Calculated properties

At the HSE06 + spin-orbit coupling level, orthorhombic GaSr3P3 (space group Cmce, no. 64) shows a ni at 900 K of 1.7e+16 per cm³. According to HSE06 + spin-orbit coupling, MgHgS2 (space group R3m) has a ni at 900 K of 1.2e+15 per cm³. According to HSE06 + spin-orbit coupling, TlSe-type GaInTe2 has a ni at room temperature of 5.7e+18 per cm³, a ni at 600 K of 2.2e+19 per cm³ and a ni at 900 K of 4.4e+19 per cm³. According to r2SCAN + spin-orbit coupling, hexagonal molybdenum dinitride (space group P-6m2, no. 187) (remark: The undoped crystal's own electrons and holes change the coefficient by 10 μV/K or more up to 10¹⁸ per cm³ at 900 K, and the second set's often at heavier doping and lower temperature too. Those values hang on the gap, and on giving electrons and holes the same relaxation time. r2SCAN usually makes a gap too narrow. HSE06 gives these bands a gap of 1.17 eV) has a ni at 600 K of 4e+15 per cm³ and a ni at 900 K of 2.3e+17 per cm³. According to r2SCAN + spin-orbit coupling, hexagonal PdLuAs (space group P-62m, no. 189) (remark: The undoped crystal's own electrons and holes change the coefficient by 10 μV/K or more up to 10²⁰ per cm³ at 300 K, up to 10²¹ at 600 K and up to 10²¹ at 900 K, and the second set's often at heavier doping and lower temperature too. Those values, of which some even have their sign reversed, hang on the overlap, and on giving electrons and holes the same relaxation time. r2SCAN can close a real gap. HSE06 gives these bands no gap) has a ni at room temperature of 1.7e+20 per cm³, a ni at 600 K of 2.6e+20 per cm³ and a ni at 900 K of 3.7e+20 per cm³. At the r2SCAN + spin-orbit coupling level, HoAuSn (space group F-43m) (remark: The undoped crystal's own electrons and holes change the coefficient by 10 μV/K or more up to 10²⁰ per cm³ at 300 K, up to 10²⁰ at 600 K and up to 10²⁰ at 900 K, and the second set's often at heavier doping and lower temperature too. Those values, of which some even have their sign reversed, hang on the overlap, and on giving electrons and holes the same relaxation time. r2SCAN can close a real gap. In the DFT code and without spin-orbit coupling, HSE06 gives these bands a gap of 0.21 eV) shows a ni at room temperature of 3.4e+19 per cm³, a ni at 600 K of 6.8e+19 per cm³ and a ni at 900 K of 1.1e+20 per cm³. At the HSE06 + spin-orbit coupling level, cubic Zn7Mo (space group Fm-3m, no. 225) shows a ni at room temperature of 3.9e+21 per cm³, a ni at 600 K of 3.9e+21 per cm³ and a ni at 900 K of 3.9e+21 per cm³. At the HSE06 + spin-orbit coupling level, hexagonal calcium digermanide (space group P63mc, no. 186) shows a ni at room temperature of 2.2e+20 per cm³, a ni at 600 K of 2.4e+20 per cm³ and a ni at 900 K of 2.6e+20 per cm³. According to r2SCAN + spin-orbit coupling, MgHgSe2 (space group P3m1) (remark: The undoped crystal's own electrons and holes change the coefficient by 10 μV/K or more up to 10¹⁸ per cm³ at 600 K and up to 10¹⁹ at 900 K, and the second set's often at heavier doping and lower temperature too. Those values, of which some even have their sign reversed, hang on the gap, and on giving electrons and holes the same relaxation time. r2SCAN usually makes a gap too narrow. HSE06 gives these bands a gap of 1.03 eV) has a ni at 600 K of 3.2e+16 per cm³ and a ni at 900 K of 5.1e+17 per cm³. According to HSE06 + spin-orbit coupling, cubic ZrHfBa2S6 (space group Fm-3m, no. 225) has a ni at 600 K of 6e+14 per cm³ and a ni at 900 K of 7.1e+16 per cm³. At the r2SCAN + spin-orbit coupling level, BiCuOSe (space group P4/nmm) (remark: The undoped crystal's own electrons and holes change the coefficient by 10 μV/K or more up to 10¹⁸ per cm³ at 300 K, up to 10²⁰ at 600 K and up to 10²⁰ at 900 K, and the second set's often at heavier doping and lower temperature too. Those values, of which some even have their sign reversed, hang on the gap, and on giving electrons and holes the same relaxation time. r2SCAN usually makes a gap too narrow. HSE06 gives these bands a gap of 0.72 eV) shows a ni at room temperature of 2.4e+17 per cm³, a ni at 600 K of 7.8e+18 per cm³ and a ni at 900 K of 3.5e+19 per cm³. According to r2SCAN + spin-orbit coupling, rhombohedral Te2Se (space group R3m, no. 160) (remark: The undoped crystal's own electrons and holes change the coefficient by 10 μV/K or more up to 10¹⁹ per cm³ at 600 K and up to 10²⁰ at 900 K, and the second set's often at heavier doping and lower temperature too. Those values, of which some even have their sign reversed, hang on the gap, and on giving electrons and holes the same relaxation time. r2SCAN usually makes a gap too narrow. HSE06 gives these bands a gap of 0.41 eV) has a ni at room temperature of 2.4e+16 per cm³, a ni at 600 K of 2.2e+18 per cm³ and a ni at 900 K of 1.6e+19 per cm³. At the HSE06 + spin-orbit coupling level, tetragonal SnAlCuSe4 (space group I-4, no. 82) shows a ni at 900 K of 4.4e+15 per cm³. At the r2SCAN + spin-orbit coupling level, orthorhombic CdAg2SiSe2S2 (space group Fmm2, no. 42) (remark: The undoped crystal's own electrons and holes change the coefficient by 10 μV/K or more up to 10¹⁸ per cm³ at 900 K, and the second set's often at heavier doping and lower temperature too. Those values hang on the gap, and on giving electrons and holes the same relaxation time. r2SCAN usually makes a gap too narrow. HSE06 gives these bands a gap of 1.54 eV) shows a ni at 600 K of 3.1e+15 per cm³ and a ni at 900 K of 1.3e+17 per cm³. At the r2SCAN + spin-orbit coupling level, Ag5VS4F2 (space group Amm2) (remark: The undoped crystal's own electrons and holes change the coefficient by 10 μV/K or more up to 10¹⁹ per cm³ at 600 K and up to 10²⁰ at 900 K, and the second set's often at heavier doping and lower temperature too. Those values hang on the gap, and on giving electrons and holes the same relaxation time. r2SCAN usually makes a gap too narrow. HSE06 gives these bands a gap of 1.10 eV) shows a ni at room temperature of 1.2e+16 per cm³, a ni at 600 K of 2.5e+18 per cm³ and a ni at 900 K of 2e+19 per cm³. According to r2SCAN + spin-orbit coupling, TlHgAsS3 (space group Cmce) has a ni at 900 K of 1.2e+16 per cm³. At the r2SCAN + spin-orbit coupling level, PrAgPb (space group P63mc) (remark: The undoped crystal's own electrons and holes change the coefficient by 10 μV/K or more up to 10²⁰ per cm³ at 300 K, up to 10²⁰ at 600 K and up to 10²⁰ at 900 K, and the second set's often at heavier doping and lower temperature too. Those values, of which some even have their sign reversed, hang on the overlap, and on giving electrons and holes the same relaxation time. r2SCAN can close a real gap. In the DFT code and without spin-orbit coupling, HSE06 gives these bands no gap) shows a ni at room temperature of 2.3e+20 per cm³, a ni at 600 K of 2.7e+20 per cm³ and a ni at 900 K of 3.4e+20 per cm³. At the HSE06 + spin-orbit coupling level, orthorhombic ZnCaSrP2 (space group Cmc21, no. 36) shows a ni at 600 K of 3.8e+15 per cm³ and a ni at 900 K of 1.7e+17 per cm³. According to r2SCAN + spin-orbit coupling, CsCl-type rhodium aluminide (remark: The undoped crystal's own electrons and holes change the coefficient by 10 μV/K or more up to 10²¹ per cm³ at 300 K, up to 10²¹ at 600 K and up to 10²¹ at 900 K, and the second set's often at heavier doping and lower temperature too. Those values, of which some even have their sign reversed, hang on the overlap, and on giving electrons and holes the same relaxation time. HSE06 gives these bands no gap) has a ni at room temperature of 4.2e+21 per cm³, a ni at 600 K of 4.2e+21 per cm³ and a ni at 900 K of 4.3e+21 per cm³. At the HSE06 + spin-orbit coupling level, hexagonal LaTeF (space group P63/mmc, no. 194) shows a ni at 900 K of 6.1e+15 per cm³. At the r2SCAN + spin-orbit coupling level, trigonal Mo2WSe6 (space group P3m1, no. 156) (remark: The undoped crystal's own electrons and holes change the coefficient by 10 μV/K or more up to 10¹⁸ per cm³ at 900 K, and the second set's often at heavier doping and lower temperature too. Those values hang on the gap, and on giving electrons and holes the same relaxation time. r2SCAN usually makes a gap too narrow. HSE06 gives these bands a gap of 1.31 eV) shows a ni at 600 K of 6.9e+15 per cm³ and a ni at 900 K of 3.9e+17 per cm³. According to HSE06 + spin-orbit coupling, orthorhombic Sr3BaGe2 (space group Pmc21, no. 26) has a ni at room temperature of 1.8e+14 per cm³, a ni at 600 K of 1.3e+17 per cm³ and a ni at 900 K of 1.9e+18 per cm³. At the r2SCAN + spin-orbit coupling level, monoclinic cadmium tetraphosphide (space group P21/c, no. 14) (remark: The undoped crystal's own electrons and holes change the coefficient by 10 μV/K or more up to 10¹⁹ per cm³ at 900 K, and the second set's often at heavier doping and lower temperature too. Those values hang on the gap, and on giving electrons and holes the same relaxation time. r2SCAN usually makes a gap too narrow. HSE06 gives these bands a gap of 1.03 eV) shows a ni at room temperature of 6.4e+13 per cm³, a ni at 600 K of 9e+16 per cm³ and a ni at 900 K of 1.6e+18 per cm³. At the r2SCAN + spin-orbit coupling level, hexagonal SnAuTb (space group P63mc, no. 186) (remark: The undoped crystal's own electrons and holes change the coefficient by 10 μV/K or more up to 10²⁰ per cm³ at 300 K, up to 10²⁰ at 600 K and up to 10²⁰ at 900 K, and the second set's often at heavier doping and lower temperature too. Those values, of which some even have their sign reversed, hang on the overlap, and on giving electrons and holes the same relaxation time. r2SCAN can close a real gap. In the DFT code and without spin-orbit coupling, HSE06 gives these bands no gap) shows a ni at room temperature of 2.4e+20 per cm³, a ni at 600 K of 2.7e+20 per cm³ and a ni at 900 K of 3.2e+20 per cm³. According to HSE06 + spin-orbit coupling, monoclinic Ge5Se4S (space group C2/m, no. 12) has a ni at room temperature of 1.2e+17 per cm³, a ni at 600 K of 1.8e+18 per cm³ and a ni at 900 K of 7.1e+18 per cm³. At the r2SCAN + spin-orbit coupling level, monoclinic SnZnCu2Te2Se2 (space group C2, no. 5) (remark: The undoped crystal's own electrons and holes change the coefficient by 10 μV/K or more up to 10¹⁹ per cm³ at 300 K, up to 10²⁰ at 600 K and up to 10²⁰ at 900 K, and the second set's often at heavier doping and lower temperature too. Those values, of which some even have their sign reversed, hang on the gap, and on giving electrons and holes the same relaxation time. r2SCAN usually makes a gap too narrow. HSE06 gives these bands a gap of 0.50 eV) shows a ni at room temperature of 3.7e+18 per cm³, a ni at 600 K of 1.8e+19 per cm³ and a ni at 900 K of 4.6e+19 per cm³. At the r2SCAN + spin-orbit coupling level, monoclinic In2Te2S (space group C2/m, no. 12) shows a ni at 900 K of 1.7e+16 per cm³. According to r2SCAN + spin-orbit coupling, tetragonal BeHg4Se5 (space group I-4, no. 82) (remark: The undoped crystal's own electrons and holes change the coefficient by 10 μV/K or more up to 10¹⁹ per cm³ at 300 K, up to 10¹⁹ at 600 K and up to 10²⁰ at 900 K, and the second set's often at heavier doping and lower temperature too. Those values, of which some even have their sign reversed, hang on the gap, and on giving electrons and holes the same relaxation time. r2SCAN usually makes a gap too narrow. HSE06 gives these bands a gap of 0.50 eV) has a ni at room temperature of 2.4e+17 per cm³, a ni at 600 K of 1.8e+18 per cm³ and a ni at 900 K of 5.6e+18 per cm³. According to HSE06 + spin-orbit coupling, tetragonal SnIn2CdAs4 (space group I-42m, no. 121) has a ni at room temperature of 2.7e+15 per cm³, a ni at 600 K of 1.8e+17 per cm³ and a ni at 900 K of 1e+18 per cm³. At the HSE06 + spin-orbit coupling level, tetragonal SnSr3Se4 (space group P4/mmm, no. 123) shows a ni at 600 K of 3.1e+15 per cm³ and a ni at 900 K of 1.2e+17 per cm³. At the HSE06 + spin-orbit coupling level, As2TeSe2 (space group R-3m) shows a ni at room temperature of 5.5e+14 per cm³, a ni at 600 K of 3.1e+17 per cm³ and a ni at 900 K of 4e+18 per cm³. According to HSE06 + spin-orbit coupling, cubic Sn2K2O3 has a ni at 900 K of 7.4e+14 per cm³.